Computed values

clean (100) facet of the cubic polymorph of TaN (distorted structure), surface Ta atom (bonded to 5 N, and to 2 F and W of the adsorbate; level with the adsorbate-free surface's top heavy atom) beside intact adsorbed WF6, surface concentration Γ = 0.65 nm⁻² by r²SCAN ΔSCF on r²SCAN+rVV10 geometries (remark: its lab check passed, but had no case like this; the thin slab distorts; the surface is metastable, as it has a lower form; a lower magnetic state wasn't used; the slab is probably too thin, so it may be 0.4 eV off; its calibration, in a metal, may not carry over; a bond of the surface opens) -> binding energy of the Ta 4f7/2 photoemission line (zero at the Fermi level, calibrated using one measured line) 24.16 eV